Calculated properties

Crystal & Space group & System & Functional & Remark & Result \\
\hline
rhombohedral TiIn$_{2}$RbCl$_{6}$ & R3 & -1.5% isotropic strain within the (0001) plane & GGA-PBEsol & - & magnetization M 0.1 μB/atom \\
tetragonal CoFe$_{2}$B$_{2}$ & P4/mbm & - & LDA & doubtful: it relaxed to a cell whose proportions differ from the given one's by over 8% & elastic constant C$_{13}$ 290.6 GPa; elastic constant C$_{33}$ 489.6 GPa; elastic constant C$_{44}$ 221.5 GPa; maximum local spin moment 0.086 μB; isotropic Poisson ratio (VRH) 0.303; longitudinal wave velocity of the polycrystalline aggregate 8.189 km s⁻¹ \\
rhombohedral PtCo$_{2}$Fe$_{5}$ & R3m & +1.5% isotropic strain within the (0001) plane & CHGNet 0.3.0 (machine-learned potential) & - & E(ε) − E(0) 4.035 meV/atom; average of the two in-plane principal stresses (tension taken as positive) 3.490 GPa \\
orthorhombic AlGa$_{2}$InSb$_{4}$ & Aem2 & - & HSE & - & computed VBM–CBM gap 0.9 eV \\